Compound	Space group	Functional	Result
orthorhombic Ti5Ga2As (titanium gallium arsenide)	#38	DFT-r2SCAN	first-neighbor distance r(Ti–Ga) 2.55 Å; first-neighbor distance r(Ti–As) 2.57 Å; smallest titanium–titanium separation d_min 2.60 Å
monoclinic Ti3Cu2Zn intermetallic	#10	DFT-r2SCAN	electric field gradient Vzz at Cu -1.09 ×10²¹ V/m²; copper electric field gradient (EFG) asymmetry parameter 0.28; size of the Cu NMR quadrupolar coupling CQ 5.77 MHz; highest Cu NQR frequency 2.93 MHz; electric field gradient Vzz at Zn 3.92 ×10²¹ V/m²; zinc electric field gradient (EFG) asymmetry parameter 0.88
orthorhombic YNbC2 (yttrium niobium carbide)	#62	DFT-r2SCAN	reflectivity (450 nm) 40 %; reflectivity (550 nm) 44 %; reflectivity (633 nm) 46 %; reflectivity (650 nm) 47 %
Sr4CoFeO8	Cmmm	r²SCAN+U	magnetic moment 0.5 μ_B/atom
triclinic Ni2Ru3Ir6 intermetallic	#2	DFT-r2SCAN	first-neighbor distance r(Ni–Ir) 2.61 Å; first-neighbor distance r(Ru–Ir) 2.63 Å; first-neighbor distance r(Ni–Ru) 2.65 Å
orthorhombic YZrPd2 intermetallic	#38	DFT-r2SCAN	mean atomic volume 20 A^3/atom
monoclinic TlSr2PuBr8 (thallium strontium plutonium bromide)	#10	r²SCAN+rVV10	me* (DOS) 11 mₑ; conduction band effective density of states Nc at room temperature 9.7e+20 per cm³; energy difference from the first conduction band to the next with the same spin 0.00 eV; separation between the spin-up and spin-down conduction band minima 1.67 eV; hole density-of-states effective mass 14 mₑ; Nv at room temperature 1.3e+21 per cm³
tetragonal ScGa5Al intermetallic	#123	DFT-r2SCAN	DOS at EF 0.34 per eV per atom